Simulation summary

B5N2P2As (space group I-4m2); BEEF-vdW; conduction-band effective mass: 0.31 m0
BeZn2S3 (space group Imm2); AM05; conduction-band effective mass: 0.23 m0
KBaHgAs (space group F-43m); r2SCAN; conduction-band effective mass: 0.20 m0
YPO2S (space group P3m1); r2SCAN+rVV10; conduction-band effective mass: 0.84 m0
KAgO (space group P4/nmm); r2SCAN; conduction-band effective mass: 0.28 m0
In6Te3SeS2 (space group P1); r2SCAN+D3(BJ); conduction-band effective mass: 0.22 m0
SrIn2Se4 (space group I422); WC; conduction-band effective mass: 0.20 m0
ordered In0.5Sc0.5BN2 (space group I-42m); TASK; conduction-band effective mass: 0.60 m0
ordered Ga0.4Al0.6P0.8As0.2 (space group Imm2); PBEsol (remark: doubtful); conduction-band effective mass: 0.37 m0
ordered MoS1.75Se0.25 (space group Cm); r2SCAN; conduction-band effective mass: 0.63 m0
Ca4BiTe2Br (space group I4/mmm); r2SCAN+D3(BJ) (remark: doubtful); conduction-band effective mass: 0.37 m0
ordered ZrS2Br1.5Cl0.5 (space group P1); LDA; conduction-band effective mass: 2.27 m0
CsCa2InCl6 (space group R3); r2SCAN; conduction-band effective mass: 0.64 m0
LiIn2SbTe2 (space group I-4m2); HSE06; conduction-band effective mass: 0.11 m0
Ga2AlB2N5 (space group R3m); HSE06; conduction-band effective mass: 0.40 m0
Li2ThSnSe4 (space group P2/m); SCAN; conduction-band effective mass: 0.80 m0
ordered Mg0.25Hg0.75S0.5Se0.5 (space group R3m); HSE06; conduction-band effective mass: 0.06 m0
Pb3Bi2S6 (space group R-3m); SCAN+rVV10; conduction-band effective mass: 0.27 m0
Rb2LiBi (space group Cmcm); r2SCAN; conduction-band effective mass: 0.14 m0
ordered BeHgS0.5Te1.5 (space group Pmm2); GLLB-SC; conduction-band effective mass: 0.09 m0
CsCaSb (space group P4/nmm); PBEsol; conduction-band effective mass: 0.30 m0
Cs2MgPbSeS3 (space group Cm); PBEsol (remark: doubtful); conduction-band effective mass: 0.44 m0
BaMoS4 (space group I41/a); r2SCAN; conduction-band effective mass: 1.21 m0
Nb2W2O11 (space group R-3m); rVV10; conduction-band effective mass: 0.70 m0
ordered In0.2Al0.8P (space group I-4); LAK (remark: doubtful); conduction-band effective mass: 0.36 m0
Au2GaBS4 (space group I-4); PBEsol+D3(BJ); conduction-band effective mass: 0.13 m0
RaAuSeF (space group P4/nmm); PBEsol (remark: doubtful: the gap is so narrow that the bands may be inverted); conduction-band effective mass: 0.11 m0
ordered Cd0.4Zn0.6S0.4Se0.6 (space group Imm2); v2-sregTM; conduction-band effective mass: 0.13 m0
Pb6SSe5 (space group C2/m); r2SCAN (remark: doubtful); conduction-band effective mass: 0.15 m0
Al2TeS2 (space group Cc); r2SCAN+D3(BJ); conduction-band effective mass: 0.43 m0
Ba6Bi3IBr2 (space group C2/m); HSE06 (remark: doubtful); conduction-band effective mass: 0.41 m0
Pb3GeS4 (space group Amm2); LDA; conduction-band effective mass: 0.22 m0